DFT results

* Zr₄RuAlC₂ (P6̄m2): HSE06 hybrid DFT computed energy gap 0.0 eV
* Fe₄Co₃, (001)-cut slab, around 10 Å thick, {100} surface in the parent cubic setting: PBEsol+SOC density of states N(E) averaged over approximately EF ± 0.2 eV 1.131 states/eV per atom, largest local spin magnetic moment μ_spin 2.918 μ_B, magnitude of the largest atomic orbital magnetic moment 0.105 μ_B
* BaGa3Al, (100) film, about 11 Å thick: DFT (PBEsol) lattice parameter along the a axis 4.555 angstrom, b-axis lattice constant 10.63 angstrom, nearest-neighbor distance averaged over all atoms 2.795 angstrom, distance between the outermost atomic planes 9.255 angstrom
* Cs2NaAlF6 (Fm-3m), neutral Al vacancy, 40-atom cell: r2SCAN meta-GGA total spin moment per cell 3 μ_B, largest local spin magnetic moment μ_spin 0.383 μ_B
* Nb₂VSi₂ (P4/mbm): DFT (PBEsol) elastic constant C33 314.5 GPa, elastic constant C44 156.6 GPa, polycrystalline Poisson's ratio ν (Hill average) 0.242, polycrystalline P-wave velocity 7.543 km/s, S-wave velocity of the polycrystalline material 4.401 km/s, Debye temperature from elastic wave velocities 592.5 K
* scheelite-type LuVO4 (I41/a): WC (remark: doubtful: it includes the strain energy of another functional's geometry) formation energy from the elements -3.1 eV atom⁻¹
* K3NiO2 (P41212), neutral Ni interstitial, 24-atom cell, from the pure elements: r2SCAN+rVV10 (remark: doubtful: it includes the strain energy of another functional's geometry) E_form 1.8 eV
* HfPt4Se10 (P-3m1), neutral Pt interstitial, 45-atom cell: optB88-vdW density of states N(E) averaged over approximately EF ± 0.4 eV 0.202 states/eV per atom
* AgSn₂Se₃ (Immm): r2SCAN-L density of states N(E) averaged over approximately EF ± 0.2 eV 0.358 states/eV per atom
* In₈Bi₄SeS₃ (C222): HISS (remark: doubtful: the cell and its end members may not have kept one structure) energy of mixing ΔE_mix (reference states: In₂BiSe and In₂BiS, both in space group I41/amd) 1.625 meV atom⁻¹
* Hf₃Ti₂C₂N₃ (Imm2): r2SCAN+SOC (remark: doubtful: it includes the strain energy of another functional's geometry) formation energy from the elements -1.6 eV atom⁻¹
* IrPd2Zn5 (I4/mmm), (100) surface, 7.8 Å film: r2SCAN meta-GGA nearest-neighbor distance averaged over all atoms 2.560 angstrom, slab thickness between the outermost nuclei 6.039 angstrom, shortest interatomic distance 2.482 angstrom
* Ti4TaAl5 (P2/m), (110) surface, 7.7 Å film: EAM (force field) surface energy per unit area 1.3 J m⁻²
* Fe₄Pt₅Ni (P4/mmm), Pt-site Mn (site 3 of 3), dopant: Mn, 10%: BLYP density of states N(E) averaged over approximately EF ± 0.4 eV 1.013 states/eV per atom, spin polarization near EF -39.23 %, total spin moment per cell 30.88 μ_B, largest local spin magnetic moment μ_spin 3.411 μ_B
* Ba₂CuF₆ (Cmce), neutral missing F atom (5-fold site), 36-atom supercell: r2SCAN+D3(BJ)-ATM total spin moment per cell 3 μ_B, largest local spin magnetic moment μ_spin 0.732 μ_B
* hafnium(IV) nitride(112̄0) surface (R3̄m), 6.8 Å slab: r2SCAN meta-GGA E_vac − E_VBM 3.9 eV
* cristobalite-type germanium dioxide (P4₁2₁2), Ge-site Co, substituted fraction x = 1/8: r2SCAN meta-GGA total spin moment per cell 5 μ_B, largest local spin magnetic moment μ_spin 3.141 μ_B
* Sc₄CdZnO₈ (F4̄3m): DD-r2SCANH computed maximum bandgap in the neighbourhood of the Fermi energy 5.807 eV, computed energy of the lowest unoccupied state relative to the highest occupied state 5.807 eV
* orthorhombic barium disilicide, Si-site Cl (site 1 of 3), dopant: Cl, 6.25%: DFT-LDA (remark: doubtful) total spin moment per cell 0.335 μ_B, largest local spin magnetic moment μ_spin 0.024 μ_B
* Zr2CoGe (P21/m): r2SCAN meta-GGA shortest interatomic distance 2.476 angstrom
* CrNbCN (P4/mmm): DFT-LDA density of states N(E) averaged over approximately EF ± 0.4 eV 0.438 states/eV per atom, largest local spin magnetic moment μ_spin 2.245 μ_B
* KMg2Cd2As3 (R-3m): PET-MAD-S 1.6 (machine-learned potential) formation energy from the elements -0.6 eV atom⁻¹
* Mg₂Rh₃In (Cmmm), neutral antisite Mg on the Rh sublattice (next to 2 In and 6 Mg), 54-site supercell, all Δμ = 0 relative to the elemental phases: r2SCAN meta-GGA (remark: doubtful) E_form 0.2 eV
* Ti₃Co₂Ga₃ (P31m), neutral missing Ga atom, 24-site supercell, all Δμ = 0 relative to the elemental phases: HSE06 hybrid DFT (remark: doubtful: it includes the strain energy of another functional's geometry) E_form 2.9 eV